Computed values

Formula & Symmetry & System & Functional & Remark & Defect formation energy [eV] \\
\hline
In4Al2P3Sb3 & P3m1, no. 156 & neutral P vacancy defect (site 2 of 3), 36-atom host supercell, chemical potentials taken from the elemental phases & GGA-PBEsol & - & 2.41 \\
WTiO4 & P-42_1m, no. 113 & neutral Ti on the W site, 24-atom host supercell, chemical potentials taken from the elemental phases & LAK & doubtful: it includes the strain energy of another functional's geometry & -4.35 \\
Ga4NP3 & P-4m2, no. 115 & neutral P on the N site, 32-atom host supercell, chemical potentials taken from the elemental phases & r2SCAN+D4 & - & -0.69 \\
Mg3Zn4O7 & R3m, no. 160 & neutral Zn vacancy defect (site 2 of 4), 42-atom host supercell, chemical potentials taken from the elemental phases & GGA-PBE & - & 5.41 \\
TiHfCN & R3m & neutral N vacancy, 28-atom cell, from the pure elements & MACE-MPA-0 (machine-learned potential) & - & 3.19 \\
SrSe (strontium selenide) & I4/mmm, no. 139 & neutral Se vacancy defect, (001) biaxial strain ε = +3%, 32-atom cell, Sr-rich limit & SevenNet-l3i5 (machine-learned potential) & - & -0.43 \\
ZrNb3C4 & R-3m, no. 166 & neutral Nb vacancy defect (site 2 of 2), 32-atom host supercell, chemical potentials taken from the elemental phases & r²SCAN & - & 5.02 \\
pyrite-type platinum diantimonide & - & neutral Pt on the Sb site, Sb-rich environment, 24 atoms per supercell & GGA-PBEsol & - & 3.36 \\
BaSrTi2O6 (BST50) & P4/mmm, no. 123 & neutral Ti vacancy defect, 30-atom host supercell, chemical potentials taken from the elemental phases & GGA-PBE & - & 14.18 \\
CuZnO2 & P3m1, no. 156 & neutral O vacancy defect (next to 3 Cu and 1 Zn), 36-atom host supercell, chemical potentials taken from the elemental phases & GGA-PBEsol & doubtful: it includes the strain energy of another functional's geometry & 2.27 \\
Sn2GeSiO8 & C2/m, no. 12 & neutral Ge on the Sn site, 36-atom host supercell, chemical potentials taken from the elemental phases & r²SCAN & - & 0.02 \\
W2MoS4Se2 & P3m1, no. 156 & neutral Mo on the W site (site 1 of 2), 36-atom host supercell, chemical potentials taken from the elemental phases & r2SCAN+rVV10 & doubtful: it includes the strain energy of another functional's geometry & -0.37 \\
MgInAlO4 & R3m & neutral Cu interstitial, 28-atom cell, from the pure elements & GGA-PBE & - & 4.24 \\
AgAl3 & P4/mmm, no. 123 & neutral interstitial C atom, (001) biaxial strain ε = -1%, 32-atom cell, Ag-rich limit & PET-OMat-S (machine-learned potential) & - & 1.26 \\
ZnZrO3 (zinc zirconate) & R3c, no. 161 & neutral Zr vacancy defect, 40-atom host supercell, chemical potentials taken from the elemental phases & LDA & doubtful: it includes the strain energy of another functional's geometry & 16.32 \\
TiNiGe & Pnma, no. 62 & neutral Ni vacancy defect, 24-atom host supercell, chemical potentials taken from the elemental phases & MACE-MPA-0 (machine-learned potential) & - & 1.47 \\
W3MoS6Se2 & Cm, no. 8 & neutral S vacancy defect (site 5 of 6), 36-atom host supercell, chemical potentials taken from the elemental phases & PBE+D3(BJ) & - & 3.33 \\
Na2LiF3 & P-3m1, no. 164 & neutral Na vacancy defect, 24-atom host supercell, chemical potentials taken from the elemental phases & GGA-PBE & - & 5.87 \\
spinel cadmium gallate & Fd-3m, no. 227 & neutral Cd vacancy defect, 28-atom host supercell, chemical potentials taken from the elemental phases & PBE+D3(BJ) & doubtful: it includes the strain energy of another functional's geometry & 5.65 \\
CdZn4S5 & Cm, no. 8 & neutral Zn vacancy defect (site 4 of 4), 30-atom host supercell, chemical potentials taken from the elemental phases & GGA-PBE & - & 4.04 \\
Ga3AlAs2Bi2 & P3m1, no. 156 & neutral Al on the Ga site (site 2 of 3), 32-atom host supercell, chemical potentials taken from the elemental phases & PBEsol+D3 & doubtful: it includes the strain energy of another functional's geometry & -0.14 \\
RbCaF3 (rubidium calcium fluoride) & Pm-3m, no. 221 & neutral Rb vacancy defect, 40-atom host supercell, chemical potentials taken from the elemental phases & r2SCAN+D3(BJ)-ATM & doubtful: the cell's symmetry or starting geometry may have kept it from a lower structure & 7.12 \\
Zr3TiN4 & Pm-3m, no. 221 & neutral Ti vacancy defect, 32-atom host supercell, chemical potentials taken from the elemental phases & PET-OMat-S (machine-learned potential) & - & 2.10 \\
TiNbSi4 & F222, no. 22 & neutral Ti vacancy defect, 36-atom host supercell, chemical potentials taken from the elemental phases & MACE-MPA-0 (machine-learned potential) & - & 3.63 \\
Zr3Ti2N5 & R-3m, no. 166 & neutral N vacancy defect (site 1 of 3), 40-atom host supercell, chemical potentials taken from the elemental phases & PET-OMat-S (machine-learned potential) & - & 2.95 \\
Sr3GaP3 & Cmce & neutral Sr vacancy (7-fold site), 28-atom cell, from the pure elements & r²SCAN & doubtful: it includes the strain energy of another functional's geometry & 4.80 \\
Cr2O3 (chromium(III) oxide) & R-3c, no. 167 & neutral interstitial O, Cr-rich environment, 40 atoms per supercell & rSCAN & doubtful: it includes the strain energy of another functional's geometry & 7.38 \\
CoCuSi4 & R-3m, no. 166 & neutral Cu vacancy defect, 24-atom host supercell, chemical potentials taken from the elemental phases & r2SCAN+rVV10 & - & 0.76 \\
CdHgTe2 & R3m & neutral Hg vacancy (site 1 of 2), 32-atom cell, from the pure elements & PET-MAD-S 1.6 (machine-learned potential) & - & 1.51 \\
MoRuN2 & P63/mmc & neutral Mo vacancy, 32-atom cell, from the pure elements & PET-MAD-S 1.6 (machine-learned potential) & - & -0.35 \\
Al4PAs3 & Amm2, no. 38 & neutral interstitial P, 64-atom host supercell, chemical potentials taken from the elemental phases & MACE-MPA-0 (machine-learned potential) & - & 2.30 \\
Ge3Sn2SiN8 & Pm, no. 6 & neutral interstitial H atom, 28-atom host supercell, chemical potentials taken from the elemental phases & GGA-PBE & doubtful: it includes the strain energy of another functional's geometry & 0.82 \\